First-principles data

CaB2C4 (Amm2) was studied in r2SCAN+rVV10, where its cell volume per atom equals 11 Å3/atom.